According to HSE, the (N_O + H_i) complex in HfSiO4 (space group I41/amd) (lowest-energy structure taken separately for each charge) (remark: not checked against measurements) has a lowest principal value of the elastic dipole (positive if it expands the crystal) (charge 0) of 2.5 eV, a middle principal value of the elastic dipole (positive if it expands the crystal) (charge 0) of 4.0 eV and a highest principal value of the elastic dipole (positive if it expands the crystal) (charge 0) of 7.1 eV.
At the r²SCAN level, MgZnO2 in space group Pmc2₁ with 1.56% H substitution on the O sublattice, 6.6×10²⁰ cm⁻³ (ordered alloy, periodic array of neutral dopants, site beside 2 Mg and 2 Zn, at the undoped r2SCAN lattice, site symmetry m, no spin-orbit coupling) (remark: the same calculation in HSE06 missed its lab check; another form is close in energy, and other methods may prefer it) shows an optical effective mass of the electrons of 0.508 m_e and a unscreened plasma energy of 1.34 eV.